DFT results

r2SCAN+rVV10 gives Rb2AgVSe4 (space group Fddd) an average QTAIM charge of Rb of 0.82 e, an average QTAIM charge of Ag of 0.24 e, an average QTAIM charge of V of 1.42 e and an average QTAIM charge of Se of -0.82 e.

r2SCAN+rVV10 predicts that CsAu3Se2 (space group P-3m1) has an average QTAIM charge of Cs of 0.82 e, an average QTAIM charge of Au of -0.07 e and an average QTAIM charge of Se of -0.30 e.

r2SCAN+rVV10 predicts that C8H24Cl2N2O (space group C2/c) has an average QTAIM charge of C of 0.09 e, an average QTAIM charge of H of 0.18 e, an average QTAIM charge of O of -1.25 e, an average QTAIM charge of N of -1.15 e and an average QTAIM charge of Cl of -0.77 e.

r2SCAN predicts that Hf3N2 (space group P-3m1) has an average QTAIM charge of Hf of 1.31 e and an average QTAIM charge of N of -1.96 e.

r2SCAN+U gives Na3MoF7 (space group Cm) an average QTAIM charge of Na of 0.91 e, an average QTAIM charge of Mo of 2.61 e and an average QTAIM charge of F of -0.76 e.

r2SCAN predicts that LaAu2Ga2 (space group P4/nmm) has an average QTAIM charge of La of 1.65 e, an average QTAIM charge of Au of -1.14 e and an average QTAIM charge of Ga of 0.31 e.

r2SCAN predicts that Na3LiHf2O6 (space group C2/m) has an average QTAIM charge of Na of 0.87 e, an average QTAIM charge of Li of 0.91 e, an average QTAIM charge of Hf of 2.63 e and an average QTAIM charge of O of -1.46 e.

r2SCAN gives CaSnGe (space group P3m1) an average QTAIM charge of Ca of 1.39 e, an average QTAIM charge of Sn of -0.37 e and an average QTAIM charge of Ge of -1.02 e.

r2SCAN predicts that LaMg2Ni2 (space group I4/mmm) has an average QTAIM charge of La of 1.37 e, an average QTAIM charge of Mg of 1.36 e and an average QTAIM charge of Ni of -2.05 e.

r2SCAN predicts that Ba3TiTa4O15 (space group P4/mbm) has an average QTAIM charge of Ba of 1.63 e, an average QTAIM charge of Ti of 2.38 e, an average QTAIM charge of Ta of 3.04 e and an average QTAIM charge of O of -1.30 e.

r2SCAN predicts that NbRuSn (space group P-62m) has an average QTAIM charge of Nb of 1.02 e, an average QTAIM charge of Ru of -1.01 e and an average QTAIM charge of Sn of -0.01 e.

r2SCAN predicts that Tm5Si2Sb2 (space group Cmce) has an average QTAIM charge of Tm of 1.50 e, an average QTAIM charge of Si of -1.99 e and an average QTAIM charge of Sb of -1.75 e.

r2SCAN gives BaNi4In6 (space group I-42m) an average QTAIM charge of Ba of 1.07 e, an average QTAIM charge of Ni of -0.50 e and an average QTAIM charge of In of 0.15 e.

r2SCAN predicts that TiCo3Ga2 (space group P-3m1) has an average QTAIM charge of Ti of 1.36 e, an average QTAIM charge of Co of -0.54 e and an average QTAIM charge of Ga of 0.12 e.

r2SCAN gives BaAuGe3 (space group I4mm) an average QTAIM charge of Ba of 1.30 e, an average QTAIM charge of Au of -0.87 e and an average QTAIM charge of Ge of -0.14 e.

r2SCAN gives LaPd3Au2 (space group P6/mmm) an average QTAIM charge of La of 1.79 e, an average QTAIM charge of Pd of -0.26 e and an average QTAIM charge of Au of -0.50 e.

r2SCAN gives HoNiP (space group P6_3/mmc) an average QTAIM charge of Ho of 1.69 e, an average QTAIM charge of Ni of -0.47 e and an average QTAIM charge of P of -1.23 e.

r2SCAN predicts that Cu2Au8Zn3 (space group Cmmm) has an average QTAIM charge of Cu of 0.34 e, an average QTAIM charge of Au of -0.34 e and an average QTAIM charge of Zn of 0.67 e.

r2SCAN predicts that CaPd3Zn2 (space group P6/mmm) has an average QTAIM charge of Ca of 1.46 e, an average QTAIM charge of Pd of -0.64 e and an average QTAIM charge of Zn of 0.24 e.

r2SCAN gives Zr2Mo3Co (space group R-3m) an average QTAIM charge of Zr of 1.41 e, an average QTAIM charge of Mo of -0.65 e and an average QTAIM charge of Co of -0.86 e.

r2SCAN+rVV10 gives monoclinic K2TeBr6 (space group P2_1/c) an average QTAIM charge of K of 0.86 e, an average QTAIM charge of Te of 1.42 e and an average QTAIM charge of Br of -0.52 e.

r2SCAN predicts that CaCu6Al5 (space group Fddd) has an average QTAIM charge of Ca of 1.34 e, an average QTAIM charge of Cu of -1.23 e and an average QTAIM charge of Al of 1.20 e.

r2SCAN+U predicts that CoRuO4 (space group I41md) has an average QTAIM charge of Co of 1.58 e, an average QTAIM charge of Ru of 2.06 e and an average QTAIM charge of O of -0.91 e.

r2SCAN+rVV10 predicts that CsLuCdTe3 (space group Cmcm) has an average QTAIM charge of Cs of 0.78 e, an average QTAIM charge of Lu of 1.83 e, an average QTAIM charge of Cd of 0.48 e and an average QTAIM charge of Te of -1.03 e.